Relaxed structures from a DFT study of interstitial H near the interface of SiO2 on Si(110)

They can include metastable forms and reference structures, such as a clean host or a free molecule. Learned potentials proposed many of the starting structures, and made any amorphous part.

A periodic cell (H7O73Si152, net moment 1 μB), relaxed in r2SCAN:
232
Lattice="10.8886 0 0 0 11.5491 0 -0.1241 0.8352 31.0585" pbc="T T T"
Si 1.522 4.086 0.538
Si 1.506 0.312 0.61
Si 7.928 2.152 0.625
Si 2.864 6.037 0.681
Si 7.961 6.077 0.652
Si 1.44 7.893 0.666
Si 2.728 9.864 0.699
Si 6.629 0.203 0.826
Si 2.91 2.194 0.769
Si 6.675 4.126 0.849
Si 8.076 9.923 0.807
Si 6.693 8.033 0.865
Si 9.506 2.193 2.428
Si 0.032 4.108 2.433
Si 9.527 6.034 2.45
Si 0.017 0.292 2.487
Si 0 7.954 2.545
Si 9.547 9.904 2.619
Si 4.074 6.035 2.695
Si 3.996 9.879 2.687
Si 5.352 0.242 2.758
Si 4.06 2.199 2.786
Si 5.403 4.113 2.78
Si 5.384 7.989 2.775
Si 8.19 2.189 4.443
Si 1.299 0.276 4.498
Si 1.294 4.119 4.468
Si 8.195 6.036 4.452
Si 1.304 7.959 4.523
Si 6.824 0.264 4.57
Si 2.642 2.199 4.612
Si 6.843 4.115 4.591
Si 2.658 6.037 4.552
Si 6.835 7.964 4.591
Si 2.641 9.892 4.573
Si 8.187 9.893 4.552
Si -0.027 0.269 6.445
Si 9.506 2.189 6.41
Si 10.856 4.118 6.416
Si 4.065 6.036 6.449
Si 9.505 6.044 6.418
Si 5.431 0.27 6.471
Si 4.066 2.196 6.484
Si 5.439 4.116 6.48
Si -0.026 7.962 6.462
Si 5.431 7.963 6.478
Si 4.063 9.892 6.46
Si 9.515 9.891 6.482
Si 8.142 2.191 8.343
Si 1.346 4.116 8.342
Si 8.14 6.045 8.345
Si 1.353 0.268 8.365
Si 6.782 0.267 8.393
Si 2.71 2.194 8.397
Si 6.786 4.117 8.399
Si 2.713 6.039 8.373
Si 1.355 7.965 8.377
Si 6.779 7.967 8.401
Si 2.716 9.892 8.395
Si 8.141 9.891 8.39
Si 4.068 2.191 10.317
Si 9.511 2.188 10.263
Si -0.021 4.117 10.263
Si 5.426 4.117 10.318
Si 4.069 6.043 10.299
Si 9.514 6.047 10.26
Si -0.007 7.968 10.302
Si 5.427 7.97 10.324
Si 4.068 9.893 10.33
Si 9.519 9.89 10.298
Si -0.012 11.815 10.289
Si 5.429 11.817 10.317
Si 2.695 2.189 12.223
Si 8.154 2.192 12.192
Si 1.342 4.117 12.186
Si 6.798 4.12 12.226
Si 2.699 6.042 12.208
Si 8.157 6.046 12.184
Si 1.346 7.972 12.241
Si 6.803 7.98 12.238
Si 8.171 9.894 12.225
Si 1.34 11.811 12.224
Si 6.8 11.807 12.229
Si 2.709 9.895 12.261
Si 4.084 2.176 14.118
Si 9.532 2.194 14.098
Si 0.003 4.119 14.116
Si 5.423 4.106 14.14
Si 9.53 6.047 14.088
Si 4.086 6.056 14.104
Si 5.416 7.975 14.148
Si 5.431 11.813 14.147
Si -0.014 7.975 14.171
Si 4.047 9.896 14.216
Si 9.51 9.894 14.164
Si -0.013 11.819 14.153
Si 8.112 6.018 15.949
Si 8.218 2.179 16.033
Si 1.494 4.129 15.953
Si 6.803 4.079 16.043
Si 2.753 6.102 16.022
Si 8.079 9.87 16.04
Si 2.791 2.176 16.063
Si 6.732 7.924 16.085
Si 1.299 7.973 16.139
Si 6.785 11.826 16.067
Si 1.332 11.868 16.094
Si 2.652 9.905 16.157
Si 0.202 4.209 17.848
Si 9.518 5.945 17.794
Si 9.653 2.343 17.927
Si 9.43 9.966 17.942
Si 4.136 2.212 18.011
Si 5.491 4.141 18.008
Si 4.094 6.056 17.953
Si 10.692 7.968 17.995
Si -0.045 11.834 18.025
Si 5.446 11.791 18.012
Si 5.514 8.123 18.247
Si 3.928 9.99 18.153
H 6.58 9.205 18.352
O 8.597 5.528 19.109
H 3.225 2.232 19.195
O 8.629 2.777 19.151
O 1.051 4.376 19.269
O 3.129 6.014 19.28
O 6.411 11.655 19.341
O 6.392 4.123 19.391
O 8.624 10.134 19.375
O 0.833 11.636 19.407
O 3.076 10.285 19.542
Si 7.977 4.154 19.712
O 5.896 7.406 19.726
Si 1.949 5.375 20.185
Si 7.429 10.78 20.245
Si 0.272 7.928 20.287
Si 1.725 10.678 20.366
O 1.072 6.594 20.778
O 0.998 9.296 20.771
H 9.828 7.896 20.917
O 6.691 9.573 21.035
Si 6.047 8.092 21.176
O 8.297 4.161 21.27
O 8.046 11.825 21.314
O 2.553 4.547 21.421
O 1.947 11.472 21.744
O 4.582 8.271 21.855
O 6.897 7.142 22.194
O 3.082 2.122 22.359
O 4.969 3.981 22.356
Si 3.37 3.707 22.508
Si 8.734 4.604 22.74
Si 7.684 0.809 22.793
O 6.601 2 22.782
O 9.172 6.169 22.837
Si 2.084 0.992 22.947
O 9.975 3.718 23.241
Si 8.061 7.249 23.329
O 0.705 1.688 23.431
Si 6.089 3.403 23.387
O 9.026 1.268 23.542
Si 4.41 8.359 23.458
O 8.371 8.845 23.473
O 7.382 4.351 23.616
O 6.995 11.156 23.593
O 3.151 9.276 23.834
Si 10.202 2.282 23.962
O 2.944 4.074 24.038
O 4.107 6.867 24.034
O 5.779 8.945 24.109
Si 7.204 9.71 24.234
O 2.697 11.797 24.255
H 0.32 9.296 24.718
O 0.759 10.149 24.681
O 5.338 3.264 24.826
Si 2.363 10.305 24.803
O 7.796 6.828 24.887
Si 3.89 3.797 25.336
O 10.108 2.52 25.57
Si 3.588 6.686 25.56
O 1.981 6.922 25.641
O 7.601 9.933 25.786
O 10.274 7.168 25.923
O 9.085 4.879 26.145
O 3.997 5.22 26.113
Si 8.806 6.471 26.104
H 6.663 0.709 26.314
O 3.242 2.675 26.285
O 2.855 10.066 26.335
O 4.319 7.844 26.405
Si 9.461 3.424 26.746
Si 0.791 7.023 26.724
Si 6.766 10.887 26.813
O 5.31 10.256 26.997
Si 4.05 9.283 27.097
O 8.119 2.793 27.408
O 8.144 7.04 27.457
O 1.368 1.295 27.57
Si 2.643 2.271 27.718
O 0.841 5.75 27.691
O 1.023 8.298 27.677
O 10.477 3.552 28.005
O 7.476 10.869 28.266
O 9.864 12.02 28.354
O 2.175 3.622 28.49
O 9.691 9.416 28.498
O 3.736 1.475 28.613
Si 0.786 4.442 28.613
O 7.368 4.948 28.717
O 3.837 8.901 28.659
Si 0.542 12.115 28.749
Si 7.443 3.349 28.772
Si 7.408 6.547 28.799
O 5.921 2.834 28.851
O 5.9 7.141 28.868
Si 0.366 9.171 28.851
O 1.115 10.607 28.925
Si 8.939 10.796 28.896
Si 4.752 7.988 29.643
Si 4.798 2.046 29.689
O 8.298 2.904 30.089
O 8.289 6.977 30.102
O 0.679 1.33 30.174
O 0.552 4.84 30.164
O 0.483 8.491 30.31
O 3.762 6.978 30.436
O 5.522 0.881 30.545
O 8.876 10.869 30.505
H 3.545 10.704 30.615
O 4.001 3.025 30.701
O 5.511 8.987 30.658
H 5.591 5.027 30.776

A periodic cell (H7O73Si152, net moment 1 μB), relaxed in r2SCAN:
232
Lattice="10.8886 0 0 0 11.5491 0 -0.1241 0.8352 31.0585" pbc="T T T"
Si 1.527 4.09 0.535
Si 1.512 0.314 0.608
Si 7.936 2.156 0.623
Si 7.97 6.08 0.639
Si 2.87 6.04 0.682
Si 1.446 7.896 0.664
Si 2.735 9.866 0.698
Si 6.638 0.207 0.831
Si 2.915 2.198 0.767
Si 6.683 4.13 0.845
Si 8.081 9.925 0.805
Si 6.7 8.033 0.861
Si 9.514 2.194 2.427
Si 0.039 4.11 2.433
Si 9.532 6.036 2.443
Si 0.025 0.293 2.487
Si 0.007 7.954 2.545
Si 9.554 9.904 2.616
Si 4.08 6.037 2.696
Si 4.003 9.88 2.687
Si 5.357 0.245 2.76
Si 4.064 2.202 2.786
Si 5.41 4.115 2.777
Si 5.392 7.99 2.775
Si 8.196 2.189 4.443
Si 8.2 6.037 4.448
Si 1.306 0.276 4.5
Si 1.3 4.121 4.469
Si 1.312 7.959 4.524
Si 8.193 9.894 4.55
Si 6.83 0.265 4.571
Si 2.648 2.2 4.613
Si 6.848 4.115 4.59
Si 2.666 6.038 4.555
Si 6.84 7.965 4.596
Si 2.649 9.892 4.575
Si -0.021 0.268 6.448
Si 9.512 2.189 6.41
Si -0.027 4.119 6.418
Si 9.51 6.044 6.414
Si 5.438 0.27 6.472
Si 4.071 2.196 6.485
Si 5.447 4.115 6.482
Si 4.072 6.036 6.455
Si -0.02 7.962 6.463
Si 5.438 7.963 6.488
Si 4.069 9.892 6.465
Si 9.52 9.89 6.481
Si 8.152 2.19 8.345
Si 1.351 4.116 8.346
Si 8.146 6.045 8.342
Si 1.359 0.265 8.37
Si 6.789 0.266 8.395
Si 2.714 2.193 8.398
Si 6.793 4.116 8.401
Si 2.719 6.039 8.381
Si 1.361 7.963 8.379
Si 6.784 7.965 8.417
Si 2.722 9.889 8.4
Si 8.147 9.889 8.39
Si 4.07 2.19 10.317
Si 9.522 2.187 10.267
Si -0.012 4.12 10.269
Si 5.431 4.115 10.319
Si 4.074 6.042 10.31
Si 9.518 6.046 10.256
Si 0.001 7.965 10.307
Si 5.434 7.966 10.35
Si 4.073 9.887 10.338
Si 9.524 9.885 10.297
Si -0.004 11.808 10.297
Si 5.429 11.813 10.315
Si 2.694 2.187 12.221
Si 8.152 2.185 12.186
Si 1.351 4.123 12.197
Si 6.799 4.117 12.229
Si 2.719 6.048 12.229
Si 8.159 6.044 12.176
Si 8.17 9.888 12.218
Si 1.352 11.802 12.234
Si 6.799 11.802 12.224
Si 1.353 7.968 12.251
Si 6.803 7.974 12.281
Si 2.727 9.882 12.278
Si 4.074 2.173 14.116
Si 9.528 2.182 14.087
Si -0.01 4.106 14.114
Si 5.419 4.099 14.143
Si 9.524 6.044 14.077
Si 4.105 6.063 14.143
Si 9.513 9.888 14.146
Si 5.427 11.816 14.139
Si -0.01 7.969 14.18
Si 5.455 7.977 14.23
Si 4.067 9.887 14.241
Si -0.009 11.81 14.158
Si 8.108 6.001 15.929
Si 8.216 2.192 16.017
Si 1.459 4.094 15.956
Si 6.789 4.079 16.045
Si 2.711 6.054 16.023
Si 8.106 9.941 16.027
Si 2.776 2.156 16.059
Si 1.326 11.844 16.109
Si 6.784 11.859 16.05
Si 1.304 7.961 16.151
Si 2.671 9.894 16.178
Si 6.833 7.98 16.401
Si 9.507 5.92 17.774
H 7.614 7.871 17.77
Si 9.628 2.322 17.921
Si 0.171 4.176 17.858
Si 9.426 9.974 17.944
Si 4.125 2.177 18.002
Si 5.461 4.106 18.005
Si 4.005 5.956 17.967
Si 10.664 7.956 17.981
Si 5.459 11.79 17.998
Si -0.043 11.826 18.052
Si 5.196 7.935 18.199
Si 3.967 9.988 18.177
O 8.579 2.753 19.126
O 8.57 5.509 19.079
H 3.22 2.191 19.191
O 0.972 4.302 19.311
O 3.08 5.879 19.323
O 8.535 10.097 19.334
O 6.426 11.706 19.329
O 6.362 4.126 19.395
O 0.851 11.644 19.426
O 5.955 7.633 19.647
O 3.119 10.33 19.562
Si 7.952 4.14 19.693
Si 1.872 5.306 20.218
Si 7.431 10.838 20.247
Si 0.261 7.921 20.27
Si 1.748 10.675 20.371
O 1.042 9.268 20.73
O 1.013 6.561 20.766
H 9.824 7.945 20.916
O 6.657 9.69 21.086
O 8.309 4.147 21.245
Si 6.049 8.193 21.15
O 8.089 11.876 21.298
O 2.449 4.503 21.483
O 4.577 8.288 21.831
O 1.931 11.446 21.77
O 6.915 7.21 22.127
O 4.925 3.988 22.348
O 3.087 2.093 22.382
Si 3.333 3.685 22.53
O 6.597 2.027 22.75
Si 8.722 4.621 22.712
Si 7.689 0.844 22.778
O 9.159 6.188 22.79
Si 2.066 0.98 22.96
O 9.959 3.747 23.246
Si 8.062 7.28 23.287
O 0.692 1.705 23.417
Si 6.071 3.424 23.36
Si 4.411 8.37 23.438
O 8.378 8.874 23.452
O 9.013 1.303 23.554
O 7.353 4.39 23.57
O 6.999 11.185 23.57
O 3.153 9.283 23.826
Si 10.198 2.31 23.96
O 4.115 6.878 24.019
O 2.926 4.052 24.065
O 5.784 8.964 24.076
Si 7.205 9.736 24.208
O 2.656 11.792 24.281
H 0.317 9.251 24.717
O 0.747 10.108 24.686
O 5.343 3.274 24.812
O 7.809 6.848 24.849
Si 2.349 10.288 24.808
Si 3.9 3.797 25.345
Si 3.599 6.694 25.548
O 10.123 2.541 25.57
O 1.992 6.936 25.635
O 7.593 9.954 25.763
O 10.281 7.166 25.913
O 9.072 4.888 26.131
O 4.008 5.229 26.103
Si 8.803 6.481 26.078
H 6.652 0.723 26.31
O 3.276 2.675 26.309
O 2.848 10.049 26.336
O 4.338 7.848 26.392
Si 9.461 3.439 26.742
Si 0.797 7.025 26.716
Si 6.762 10.9 26.801
O 5.306 10.266 26.99
Si 4.055 9.281 27.092
O 8.123 2.798 27.402
O 8.133 7.045 27.433
O 1.374 1.298 27.571
Si 2.651 2.27 27.729
O 0.859 5.748 27.676
O 1.019 8.295 27.678
O 10.472 3.571 28.004
O 7.48 10.874 28.249
O 9.867 12.022 28.349
O 2.175 3.621 28.497
O 9.69 9.418 28.495
O 3.735 1.47 28.631
Si 0.79 4.449 28.61
O 7.373 4.951 28.707
O 3.843 8.897 28.653
Si 0.545 12.116 28.746
O 5.924 2.835 28.848
Si 7.446 3.352 28.767
Si 7.412 6.55 28.783
Si 0.365 9.172 28.849
O 5.904 7.142 28.863
O 1.117 10.607 28.92
Si 8.939 10.8 28.887
Si 4.758 7.988 29.64
Si 4.806 2.048 29.695
O 8.3 2.908 30.085
O 8.295 6.981 30.087
O 0.681 1.328 30.173
O 0.557 4.855 30.16
O 0.484 8.495 30.31
O 3.769 6.979 30.437
O 5.532 0.884 30.548
O 8.87 10.875 30.496
H 3.552 10.704 30.615
O 4.013 3.031 30.706
O 5.517 8.988 30.655
H 5.599 5.027 30.772

A periodic cell (H7O73Si152, net moment 1 μB), relaxed in r2SCAN:
232
Lattice="10.8886 0 0 0 11.5491 0 -0.1241 0.8352 31.0585" pbc="T T T"
Si 1.525 4.098 0.541
Si 1.5 0.317 0.618
Si 7.926 2.16 0.633
Si 7.958 6.083 0.647
Si 2.868 6.049 0.683
Si 1.436 7.899 0.681
Si 2.723 9.869 0.712
Si 6.63 0.208 0.841
Si 2.906 2.199 0.773
Si 8.07 9.925 0.812
Si 6.67 4.133 0.854
Si 6.685 8.037 0.861
Si 9.501 2.2 2.438
Si 0.028 4.115 2.439
Si 0.01 0.297 2.496
Si 9.517 6.04 2.456
Si -0.008 7.957 2.558
Si 9.54 9.908 2.626
Si 4.068 6.041 2.703
Si 3.99 9.884 2.701
Si 5.344 0.248 2.769
Si 4.049 2.206 2.795
Si 5.397 4.118 2.788
Si 5.379 7.993 2.779
Si 1.289 0.281 4.512
Si 8.18 2.195 4.456
Si 1.283 4.126 4.481
Si 8.183 6.04 4.462
Si 1.294 7.963 4.539
Si 6.813 0.27 4.584
Si 2.632 2.205 4.624
Si 6.83 4.12 4.605
Si 2.65 6.043 4.562
Si 6.824 7.969 4.604
Si 2.631 9.897 4.588
Si 8.176 9.899 4.561
Si 9.493 2.196 6.424
Si 10.842 4.125 6.431
Si 9.49 6.05 6.433
Si 5.417 0.277 6.487
Si 10.847 0.274 6.46
Si 4.051 2.204 6.501
Si 5.425 4.122 6.497
Si 4.052 6.043 6.467
Si 5.417 7.969 6.497
Si 10.848 7.967 6.479
Si 4.05 9.899 6.479
Si 9.5 9.897 6.496
Si 1.334 0.275 8.382
Si 6.765 0.275 8.41
Si 2.691 2.202 8.413
Si 8.128 2.2 8.358
Si 1.328 4.127 8.361
Si 6.769 4.126 8.419
Si 2.697 6.048 8.392
Si 8.124 6.054 8.363
Si 1.338 7.973 8.396
Si 6.761 7.975 8.426
Si 2.698 9.9 8.413
Si 8.124 9.899 8.406
Si 4.047 2.203 10.335
Si 9.499 2.201 10.278
Si -0.042 4.13 10.284
Si 5.404 4.125 10.338
Si 4.053 6.054 10.319
Si 9.496 6.06 10.275
Si -0.029 7.978 10.322
Si 4.049 9.902 10.348
Si 9.5 9.9 10.315
Si -0.034 11.822 10.306
Si 5.403 11.825 10.33
Si 5.406 7.979 10.353
Si 2.671 2.204 12.241
Si 8.136 2.2 12.201
Si 1.319 4.138 12.213
Si 6.774 4.13 12.248
Si 2.688 6.056 12.234
Si 8.131 6.057 12.198
Si 8.142 9.904 12.237
Si 1.321 11.822 12.241
Si 6.774 11.825 12.238
Si 1.323 7.984 12.262
Si 6.773 7.992 12.275
Si 2.689 9.902 12.279
Si 4.051 2.199 14.141
Si 9.519 2.199 14.099
Si -0.041 4.134 14.136
Si 4.072 6.077 14.142
Si 9.495 6.067 14.11
Si 5.394 4.122 14.163
Si -0.037 7.985 14.196
Si 5.401 8.004 14.209
Si 4.034 9.919 14.235
Si 9.49 9.902 14.17
Si -0.029 11.819 14.174
Si 5.403 11.838 14.155
Si 8.196 2.204 16.024
Si 1.422 4.143 15.988
Si 2.705 6.09 16.038
Si 8.046 6.055 15.954
Si 2.739 2.186 16.081
Si 6.761 4.095 16.081
Si 8.074 9.918 16.052
Si 1.315 11.856 16.117
Si 6.764 11.86 16.066
Si 1.295 7.993 16.151
Si 6.693 8.002 16.183
Si 2.689 9.912 16.199
Si 9.543 6.001 17.702
Si 9.619 2.339 17.917
Si 0.142 4.202 17.908
Si 4.081 2.166 18.025
Si 5.394 4.101 18.017
Si 4.009 5.999 17.979
Si 10.697 8.003 18.011
Si 9.408 9.984 17.952
Si 5.45 11.801 18.017
Si -0.053 11.832 18.052
Si 5.314 7.923 18.161
Si 4.005 9.967 18.201
O 8.555 2.829 19.116
O 8.376 5.644 19.106
H 3.189 2.183 19.224
O 0.966 4.355 19.342
O 3.066 5.97 19.332
H 7.7 6.347 19.282
O 8.512 10.074 19.347
O 6.444 11.755 19.34
O 0.862 11.622 19.41
O 6.284 4.149 19.45
O 6.236 7.582 19.571
O 3.115 10.256 19.576
Si 7.853 4.108 19.748
Si 1.89 5.351 20.238
Si 7.425 10.852 20.246
Si 0.264 7.933 20.301
Si 1.752 10.664 20.368
O 1.015 6.581 20.82
O 1.014 9.286 20.782
H 9.812 7.933 20.925
Si 6.156 8.155 21.103
O 6.626 9.699 21.065
O 8.322 4.226 21.248
O 8.103 11.866 21.308
O 2.506 4.531 21.475
O 1.955 11.467 21.743
O 4.669 8.133 21.754
O 7.069 7.196 22.057
O 3.102 2.106 22.37
O 4.964 3.975 22.359
Si 3.365 3.692 22.529
Si 8.754 4.612 22.749
Si 7.717 0.816 22.799
O 6.654 2.028 22.776
O 9.242 6.161 22.841
Si 2.099 0.977 22.949
O 9.965 3.679 23.218
Si 8.149 7.282 23.289
O 0.727 1.682 23.447
Si 6.097 3.413 23.387
Si 4.467 8.299 23.362
O 8.444 8.88 23.439
O 9.052 1.234 23.58
O 7.377 4.391 23.587
O 6.998 11.157 23.563
O 3.242 9.272 23.713
Si 10.221 2.265 23.979
O 4.127 6.839 23.991
O 5.851 8.883 23.989
O 2.952 4.051 24.062
Si 7.235 9.705 24.189
O 2.716 11.761 24.24
H 0.386 9.195 24.622
O 0.814 10.051 24.551
Si 2.411 10.241 24.719
O 5.359 3.261 24.828
O 7.848 6.862 24.842
Si 3.91 3.788 25.353
Si 3.629 6.688 25.534
O 10.125 2.535 25.577
O 2.027 6.959 25.637
O 7.595 9.913 25.747
O 10.308 7.159 25.914
O 9.082 4.883 26.117
O 4.023 5.224 26.102
Si 8.827 6.481 26.086
H 6.717 0.709 26.276
O 3.27 2.669 26.306
O 4.407 7.838 26.347
O 2.868 9.979 26.254
Si 9.465 3.44 26.75
Si 0.827 7.028 26.72
Si 6.781 10.887 26.778
O 5.304 10.292 26.933
Si 4.087 9.265 27.047
O 8.127 2.8 27.408
O 8.148 7.04 27.435
O 1.37 1.296 27.573
Si 2.652 2.262 27.733
O 0.896 5.737 27.658
O 1.031 8.291 27.689
O 10.479 3.581 28.005
O 7.482 10.847 28.231
O 9.864 12.014 28.349
O 2.183 3.613 28.499
O 9.696 9.412 28.495
O 3.741 1.464 28.627
Si 0.805 4.452 28.612
O 3.867 8.891 28.607
O 7.374 4.951 28.698
O 5.921 2.834 28.848
Si 7.444 3.352 28.775
Si 7.416 6.549 28.788
Si 0.542 12.113 28.752
O 5.907 7.14 28.856
Si 0.369 9.169 28.858
O 1.12 10.605 28.915
Si 8.936 10.789 28.889
Si 4.759 7.992 29.629
Si 4.804 2.045 29.699
O 8.295 2.911 30.093
O 8.292 6.978 30.093
O 0.674 1.325 30.176
O 0.566 4.868 30.154
O 0.482 8.499 30.319
O 3.754 7 30.424
O 5.533 0.883 30.55
O 8.852 10.869 30.494
O 5.515 8.995 30.641
H 3.538 10.701 30.625
O 4.002 3.025 30.706
H 5.589 5.029 30.777

A periodic cell (H7O73Si152, charge +1), relaxed in r2SCAN:
232
Lattice="10.8886 0 0 0 11.5491 0 -0.1241 0.8352 31.0585" pbc="T T T"
Si 1.53 4.096 0.535
Si 1.505 0.318 0.607
Si 7.93 2.16 0.626
Si 7.961 6.083 0.645
Si 2.87 6.048 0.675
Si 1.44 7.9 0.674
Si 2.727 9.87 0.701
Si 6.635 0.209 0.835
Si 2.912 2.199 0.766
Si 6.675 4.133 0.847
Si 8.074 9.926 0.803
Si 6.689 8.038 0.853
Si 9.506 2.202 2.431
Si 0.032 4.117 2.432
Si 0.015 0.3 2.487
Si 9.523 6.042 2.451
Si -0.003 7.959 2.552
Si 9.546 9.909 2.617
Si 4.072 6.043 2.695
Si 3.994 9.886 2.691
Si 5.348 0.25 2.763
Si 4.055 2.207 2.789
Si 5.4 4.12 2.78
Si 5.382 7.996 2.77
Si 8.184 2.198 4.446
Si 1.293 0.284 4.502
Si 1.288 4.129 4.472
Si 8.187 6.044 4.454
Si 1.299 7.966 4.531
Si 6.818 0.272 4.575
Si 2.635 2.208 4.615
Si 6.836 4.123 4.596
Si 2.654 6.045 4.553
Si 6.828 7.973 4.593
Si 2.635 9.9 4.577
Si 8.181 9.902 4.551
Si 10.852 0.278 6.45
Si 9.497 2.199 6.415
Si 10.846 4.129 6.421
Si 9.494 6.053 6.424
Si 5.422 0.279 6.476
Si 4.055 2.206 6.491
Si 5.429 4.125 6.487
Si 4.056 6.045 6.456
Si 5.421 7.973 6.484
Si 10.852 7.971 6.469
Si 4.053 9.902 6.468
Si 9.505 9.9 6.486
Si 8.13 2.202 8.349
Si 1.339 0.278 8.373
Si 6.769 0.278 8.4
Si 2.696 2.205 8.405
Si 1.332 4.128 8.352
Si 6.773 4.127 8.409
Si 2.699 6.049 8.382
Si 8.126 6.055 8.352
Si 1.341 7.974 8.387
Si 6.766 7.977 8.414
Si 2.7 9.901 8.401
Si 8.127 9.901 8.395
Si -0.03 0.276 10.298
Si 5.408 0.279 10.322
Si 4.048 2.204 10.329
Si 9.496 2.201 10.272
Si -0.037 4.131 10.275
Si 5.411 4.128 10.33
Si 4.053 6.053 10.312
Si 9.495 6.058 10.271
Si -0.025 7.978 10.314
Si 5.409 7.98 10.341
Si 4.05 9.903 10.339
Si 9.501 9.9 10.306
Si 2.671 2.204 12.236
Si 8.134 2.199 12.199
Si 1.322 4.136 12.206
Si 6.778 4.129 12.245
Si 2.688 6.057 12.227
Si 8.134 6.059 12.195
Si 8.145 9.905 12.23
Si 1.321 11.822 12.235
Si 6.773 11.821 12.235
Si 1.328 7.982 12.256
Si 6.778 7.99 12.263
Si 2.689 9.905 12.271
Si 4.043 2.196 14.143
Si 9.512 2.196 14.103
Si -0.037 4.129 14.128
Si 4.068 6.069 14.137
Si 9.497 6.066 14.104
Si 5.399 4.116 14.164
Si -0.028 7.985 14.193
Si 5.396 7.999 14.189
Si 4.025 9.914 14.228
Si 9.491 9.899 14.162
Si -0.026 11.818 14.17
Si 5.4 11.835 14.152
Si 8.201 2.205 16.035
Si 1.409 4.132 15.991
Si 8.075 6.037 15.969
Si 2.694 6.077 16.032
Si 2.732 2.185 16.086
Si 6.766 4.093 16.079
Si 6.729 7.991 16.144
Si 8.082 9.924 16.051
Si 1.307 11.855 16.125
Si 6.771 11.862 16.058
Si 1.283 7.975 16.17
Si 2.668 9.897 16.196
Si 9.446 5.976 17.83
Si 9.606 2.353 17.947
Si 0.131 4.222 17.913
Si 4.08 2.176 18.03
Si 5.419 4.098 18.034
Si 3.997 5.971 17.977
Si 5.257 7.934 18.04
Si 10.672 7.972 18.029
Si 9.413 9.971 17.957
Si 5.46 11.819 18.01
Si -0.064 11.838 18.065
Si 3.997 9.996 18.196
O 8.53 2.845 19.114
O 8.356 5.654 19.092
H 3.198 2.177 19.236
O 0.992 4.358 19.328
O 3.081 5.981 19.341
O 8.501 10.059 19.342
O 6.445 11.759 19.333
H 6.973 6.853 19.445
O 0.869 11.61 19.405
O 6.286 4.16 19.459
O 6.26 7.536 19.591
O 3.132 10.261 19.578
Si 7.882 4.194 19.72
Si 1.9 5.347 20.244
Si 7.428 10.86 20.237
Si 0.269 7.929 20.318
Si 1.761 10.664 20.374
O 1.023 6.575 20.823
O 1.04 9.277 20.777
H 9.826 7.946 20.957
O 6.596 9.694 21.02
O 8.326 4.231 21.242
Si 6.164 8.167 21.188
O 8.104 11.852 21.308
O 2.523 4.527 21.472
O 1.967 11.472 21.739
O 4.66 8.107 21.752
O 7.09 7.187 22.068
O 3.114 2.105 22.37
O 4.977 3.976 22.359
Si 3.38 3.691 22.534
Si 8.764 4.606 22.736
Si 7.724 0.814 22.802
O 6.665 2.025 22.779
O 9.263 6.156 22.846
Si 2.109 0.98 22.952
O 9.972 3.67 23.21
Si 8.181 7.273 23.309
O 0.737 1.68 23.445
Si 6.111 3.415 23.387
Si 4.45 8.29 23.374
O 8.447 8.877 23.436
O 9.066 1.22 23.573
O 7.391 4.393 23.585
O 7.003 11.147 23.552
O 3.234 9.27 23.706
O 5.854 8.876 23.949
Si 10.228 2.261 23.976
O 4.122 6.829 23.992
O 2.965 4.051 24.064
Si 7.237 9.7 24.19
O 2.724 11.755 24.237
O 0.809 10.056 24.544
H 0.368 9.215 24.683
Si 2.405 10.24 24.721
O 5.372 3.261 24.827
O 7.86 6.862 24.853
Si 3.924 3.784 25.357
Si 3.638 6.681 25.544
O 10.128 2.529 25.573
O 2.038 6.954 25.65
O 7.58 9.9 25.748
O 10.318 7.16 25.914
O 9.096 4.88 26.12
O 4.039 5.22 26.108
Si 8.842 6.476 26.096
H 6.725 0.708 26.264
O 3.282 2.665 26.306
O 4.424 7.845 26.332
O 2.864 9.969 26.251
Si 9.472 3.432 26.748
Si 0.833 7.024 26.727
Si 6.777 10.889 26.777
O 5.296 10.304 26.931
Si 4.088 9.265 27.044
O 8.13 2.797 27.403
O 8.161 7.038 27.44
O 1.377 1.292 27.567
Si 2.658 2.258 27.731
O 0.893 5.733 27.663
O 1.035 8.29 27.694
O 10.485 3.569 28.004
O 7.483 10.848 28.227
O 9.866 12.014 28.341
O 2.188 3.61 28.498
O 9.697 9.412 28.491
O 3.744 1.459 28.628
Si 0.807 4.444 28.612
O 3.87 8.882 28.601
O 7.38 4.948 28.7
Si 0.544 12.113 28.745
O 5.926 2.832 28.845
Si 7.448 3.349 28.77
Si 7.424 6.545 28.789
O 5.915 7.137 28.854
Si 0.369 9.17 28.858
O 1.121 10.605 28.917
Si 8.938 10.791 28.882
Si 4.765 7.987 29.624
Si 4.808 2.044 29.696
O 8.3 2.907 30.089
O 8.299 6.977 30.094
O 0.675 1.328 30.169
O 0.567 4.86 30.154
O 0.477 8.501 30.32
O 3.76 6.996 30.421
O 5.537 0.881 30.549
O 8.855 10.873 30.488
O 5.517 8.994 30.636
H 3.546 10.7 30.618
O 4.011 3.025 30.704
H 5.591 5.031 30.774
